DFT results

At the r2SCAN meta-GGA level, HfCuGe (space group P63/mmc) shows a Hf 5d orbital occupancy per atom of 3.3, a hafnium 5d band centre (filled states only, Fermi level at zero) of -2.80 eV, a Cu 3d orbital occupancy per atom of 9.7, a copper 3d band centre (filled states only, Fermi level at zero) of -3.92 eV, a Ge 4s orbital occupancy per atom of 1.3 and a germanium 4s band centre (filled states only, Fermi level at zero) of -9.87 eV.
At the r2SCAN meta-GGA level, PaTcIn (space group C2/m) shows a Vzz at the Tc nucleus of 23.1 ×10²¹ V/m², a ηQ(Tc) of 0.45, an unsigned quadrupole coupling constant (QCC) of Tc of 72.2 MHz, a highest zero-field quadrupole resonance frequency of the Tc nuclei of 11.8 MHz, a Vzz at the In nucleus of 10.3 ×10²¹ V/m² and a ηQ(In) of 0.62.
According to r²SCAN+rVV10, K3Ag3As2 (space group R-3m) has an incompressibility of 29 GPa.
At the r²SCAN+rVV10 level, C8H22I4N2Pb (space group P21/c) shows a modulus of elasticity in shear of 5.3 GPa, a Young's modulus E of 14.0 GPa, a negative ratio of transverse to axial strain of 0.31, a calculated density of 2.97 g cm⁻³, a modulus of hydrostatic compression of 12.0 GPa and an elastic anisotropy (universal index) of 1.6.